First-principles data

amorphous SiO2 with 4.1 Si-CH3 per nm², one impact of a neutral 15 eV Ar atom, incident along the normal, aimed at a point 0.1 Å from the middle of the widest gap between the top atoms, on a line that passes 1.83 Å from O 1.7 Å below the top and 1.53 Å from O 2.5 Å below the top, slab at 0 K, at the moment of the greatest force on the projectile by r2SCAN molecular dynamics (remark: the total energy wasn't well conserved; one trajectory, not a mean; a learned potential made the glass) => kinetic energy of the projectile 4.62 eV